DFT results

Within r²SCAN+U, Ba2V3O9 in P21 is found to have a free path beyond which half of the heat is carried at 300 K by the Boltzmann equation in r2SCAN+U of 4.8 nm and a share of the heat-carrying phonons' scattering that is by four-phonon collisions at 300 K by the Boltzmann equation in r2SCAN+U of 21.2 %.
CoFe3(PO4)4 in Pm was studied in r²SCAN+U, where its free path beyond which half of the heat is carried at 300 K by the Boltzmann equation in r2SCAN+U equals 43.3 nm, its share of the heat-carrying phonons' scattering that is by four-phonon collisions at 300 K by the Boltzmann equation in r2SCAN+U equals 4.0 % and its rise in the lattice thermal conductivity in r2SCAN+U at 300 K with one isotope of each element equals 0.1 %.
Within r²SCAN+U, Cu6CrO8 in Fm-3m is found to have a free path beyond which half of the heat is carried at 300 K by the Boltzmann equation in r2SCAN+U of 75.6 nm and a share of the heat-carrying phonons' scattering that is by four-phonon collisions at 300 K by the Boltzmann equation in r2SCAN+U of 4.0 %.
Within r²SCAN+U, spinel Ni2GeO4 is found to have a free path beyond which half of the heat is carried at 300 K by the Boltzmann equation in r2SCAN+U of 174.7 nm and a share of the heat-carrying phonons' scattering that is by four-phonon collisions at 300 K by the Boltzmann equation in r2SCAN+U of 3.0 %.
ilmenite-type NiTiO3 was studied in r²SCAN+U, where its free path beyond which half of the heat is carried at 300 K by the Boltzmann equation in r2SCAN+U equals 65.8 nm and its share of the heat-carrying phonons' scattering that is by four-phonon collisions at 300 K by the Boltzmann equation in r2SCAN+U equals 4.0 %.
Within r²SCAN+U, CaCuSi4O10 in P4/ncc is found to have a free path beyond which half of the heat is carried at 300 K by the Boltzmann equation in r2SCAN+U of 2.3 nm and a share of the heat-carrying phonons' scattering that is by four-phonon collisions at 300 K by the Boltzmann equation in r2SCAN+U of 28.5 %.
Within r²SCAN+U, Mg4VO5 in I4/m is found to have a free path beyond which half of the heat is carried at 300 K by the Boltzmann equation in r2SCAN+U of 71.1 nm and a share of the heat-carrying phonons' scattering that is by four-phonon collisions at 300 K by the Boltzmann equation in r2SCAN+U of 6.2 %.